Simulation summary

Interstitial Fe next to interstitial H in diamond cubic Si [Fd-3m] (charge +1, spin 1, about Cs symmetry, nucleus: Si with 4 Si at 2.34 to 2.36 Å and 1 H at 2.41 Å, 4.63 Å from the atom with the most spin) was studied in HSE06 (remark: the isotropic part lacks core polarization), where its weakest principal silicon-29 hyperfine coupling equals 14.6 MHz, its intermediate-magnitude principal value of the ²⁹Si hyperfine tensor equals 15.3 MHz and its largest-magnitude principal component of A(²⁹Si) equals 16.7 MHz.